Computed values

Calculations on PbNi2TiO6 (No. 146) with r2SCAN+U yield a density of 7.09 g/cm3 and a decomposition energy ΔEd (compound minus competing phases) of 32 meV atom⁻¹.

With DFT-r2SCAN, we obtain for Fe5Co2Al7 (No. 123) a density of 5.69 g/cm3, a decomposition energy ΔEd (compound minus competing phases) of 15 meV atom⁻¹, a cohesive energy of 4.45 eV atom⁻¹ and a DOS(EF) of 0.22 per eV per atom.

Calculations on TeI4 (No. 15) with r2SCAN+rVV10 yield a density of 5.09 g/cm3 and a cohesive energy of 1.79 eV atom⁻¹. When TeI4 (phase not stated) is measured, the density is 5.05 g/cm³ (288 K).

With DFT-r2SCAN, we obtain for CaGeP (No. 129) a density of 3.49 g/cm3, a cohesive energy of 3.90 eV atom⁻¹ and a DOS(EF) of 0.25 per eV per atom.

With DFT-r2SCAN, we obtain for CaAgSe2 (C2/m) a density of 5.33 g/cm3, a decomposition energy ΔEd (compound minus competing phases) of 102 meV atom⁻¹ and a cohesive energy of 3.62 eV atom⁻¹.

Calculations on ZrIrB2 (No. 62) with DFT-r2SCAN yield a density of 10.85 g/cm3, a decomposition energy ΔEd (compound minus competing phases) of 97 meV atom⁻¹, a cohesive energy of 7.09 eV atom⁻¹ and a DOS(EF) of 0.38 per eV per atom.

With DFT-r2SCAN, we obtain for ZrRu2O5 (Pnma) a density of 7.41 g/cm3, a decomposition energy ΔEd (compound minus competing phases) of 100 meV atom⁻¹ and a cohesive energy of 6.04 eV atom⁻¹.

Calculations on BaIn2RuO6 (No. 194) with DFT-r2SCAN yield a density of 6.12 g/cm3, a decomposition energy ΔEd (compound minus competing phases) of 351 meV atom⁻¹ and a cohesive energy of 4.62 eV atom⁻¹.

Calculations on ScFePt2 (I4/mmm) with DFT-r2SCAN yield a density of 13.14 g/cm3, a decomposition energy ΔEd (compound minus competing phases) of 107 meV atom⁻¹, a cohesive energy of 5.82 eV atom⁻¹ and a DOS(EF) of 0.43 per eV per atom.

With r2SCAN+rVV10, we obtain for Mg3SiPN5 (No. 14) a density of 3.13 g/cm3, a decomposition energy ΔEd (compound minus competing phases) of 30 meV atom⁻¹ and a cohesive energy of 5.02 eV atom⁻¹.

Calculations on CO2-V with optB86b-vdW yield a density of 3.19 g/cm3 and a decomposition energy ΔEd (compound minus competing phases) of 370 meV atom⁻¹. Experiment gives CO2 (solid, Pa-3) a density of 1.565 g/cm³ (193 K).

With DFT-r2SCAN, we obtain for YTh4CdAs4 (No. 87) a density of 8.63 g/cm3, a decomposition energy ΔEd (compound minus competing phases) of 101 meV atom⁻¹, a cohesive energy of 5.31 eV atom⁻¹ and a DOS(EF) of 0.48 per eV per atom.

With r2SCAN+rVV10, we obtain for Cd2BeTe3 (No. 144) a density of 5.71 g/cm3, a decomposition energy ΔEd (compound minus competing phases) of 24 meV atom⁻¹ and a cohesive energy of 2.82 eV atom⁻¹.

With r2SCAN+U+rVV10, we obtain for ScF3 (No. 167) a density of 2.99 g/cm3. As measured, ScF3 (R-3c) has a density of 2.62 g/cm³.

Calculations on åkermanite-type Sr2FeSi2O7 with r2SCAN+U yield a density of 3.91 g/cm3 and a decomposition energy ΔEd (compound minus competing phases) of -9 meV atom⁻¹.

Calculations on Ca3Co3Fe2O12 (No. 142) with r2SCAN+U yield a density of 4.39 g/cm3 and a decomposition energy ΔEd (compound minus competing phases) of 80 meV atom⁻¹.